When Ga<sub>2</sub>NAs (R3m) is calculated with WC, the cell volume per atom is 17 Å³ per atom.